We ran r²SCAN on Hg3STe2 (space group P1, triclinic) (remark: doubtful: a label or description may not fit the structure that was computed) and found that its configurational energy relative to the ordered C2 structure containing 38% unlike pairs is 2.279 meV/atom.